Computed values

* Ag2In (space group I4_1/amd): r²SCAN cell volume per atom 19 Å^3/atom